O vacancy decorated with 2 H atoms near the amorphous Al2O3/amorphous In3GaZn2O8 interface, 2.6 Å into the amorphous In3GaZn2O8 from interface 1 by HISS (remark: one site in one model; a metastable level in HSE06; the passivant doesn't stay bonded at the defect; includes a wider rearrangement of the stack; the same calculation in HSE06 missed its lab check) → transition level above valence band of amorphous In3GaZn2O8 (+3/+2) 2.15 eV
a-HfO2/a-In3GaZn2O8 interface with a nearby indium vacancy, 3.2 Å into the amorphous In3GaZn2O8 from interface 1 by HSE06 (remark: one site in one model; a metastable level; the glass itself may hold the carrier; this method missed its lab check) → transition level above valence band of amorphous In3GaZn2O8 (-1/-2) 2.11 eV, transition level above valence band of amorphous In3GaZn2O8 (-2/-3) 1.37 eV